We ran HSE06 on L10 AuPd in P4/mmm, No. 123 and found that its theoretical energy gap is 0.0 eV.
When monoclinic Sc2Te3 in P21/m, No. 11 is calculated with B3PW91, the theoretical energy gap is 1.4 eV.
When orthorhombic ordered KNa0.5Li0.5S0.5Se0.5 in Pmm2, No. 25 (+1% biaxial strain parallel to (100), zero out-of-plane strain) is calculated with HSE12s, the theoretical energy gap is 3.4 eV.
When AuSnSb in Pmn21 (on the lattice of NiSnSb) is calculated with r2SCAN, the theoretical energy gap is 0.0 eV.
When trigonal TiAs2O6H2 in P-3, No. 147 (constrained to the TiAs2O6F2 lattice) is calculated with evGW0@r2SCAN, the theoretical energy gap is 5.9 eV.
We ran r2SCAN on Sc2AlInO6 in P21/c and found that its theoretical energy gap is 5.0 eV.
We ran WC on hexagonal LaNiAs in P63/mmc, No. 194 and found that its theoretical energy gap is 0.0 eV.
We ran r2SCANh on trigonal B2Al4P5As in P3m1, No. 156 (+1.5% biaxial strain parallel to (0001), zero out-of-plane strain) and found that its theoretical energy gap is 1.5 eV.
We ran B1WC on geikielite (MgTiO3) in R-3, No. 148 and found that its theoretical energy gap is 5.2 eV. As measured, it has a band gap of 3.7 eV (geikielite).
When Sr3Ag2Cd2P4 in P-3m1 is calculated with HSEsol, the theoretical energy gap is 0.7 eV.
We ran DSH on orthorhombic La2WN4 in Fddd, No. 70 and found that its theoretical energy gap is 2.7 eV.
We ran DD-r2SCANH on SrBiAsO6 in P312 and found that its theoretical energy gap is 4.3 eV.
We ran HSE06 on monoclinic Nb6Cr in C2/m, No. 12 and found that its theoretical energy gap is 0.0 eV.
When YCrF6 in R-3 (-4.5% biaxial strain in the (0001) plane) is calculated with HSE06, the theoretical energy gap is 5.8 eV.
When Rh2ZnAl in Fm-3m is calculated with PBEsol+DMFT, the theoretical energy gap is 0.0 eV.
When cubic MgYCu4 in F-43m, No. 216 (constrained to the MgYCo4 lattice) is calculated with PBEsol, the theoretical energy gap is 0.0 eV.
We ran PBEsol+U on hexagonal Mg2ZnO3 in P-6m2, No. 187 ((0001)-plane biaxial strain: +1%) and found that its theoretical energy gap is 2.1 eV.
When rhombohedral ZnReO3 in R-3, No. 148 (constrained to the ZnMnO3 lattice) is calculated with GW (G0W0@r2SCAN), the theoretical energy gap is 0.5 eV.
When V2W in I4/mmm is calculated with LDA+SOC, the theoretical energy gap is 0.0 eV.
We ran M08-HX on InAl4P4Sb in R3m (+3% uniaxial strain along [11-20]) and found that its theoretical energy gap is 2.6 eV.
We ran PBEsol on fluorite-type CoSi2 in Fm-3m, No. 225 ([110]–[001] shear strain: +2.25%) and found that its theoretical energy gap is 0.0 eV.
We ran HSE06 on orthorhombic CN in Pnnm, No. 58 (+1% biaxial strain parallel to (010), zero out-of-plane strain) and found that its theoretical energy gap is 5.2 eV.
When tetragonal Rh2PdAuNi4Ge4 in I4mm, No. 107 is calculated with SOGGA, the theoretical energy gap is 0.0 eV.
When tetragonal Cs2KOI in P4/mmm, No. 123 is calculated with HSE06, the theoretical energy gap is 1.6 eV.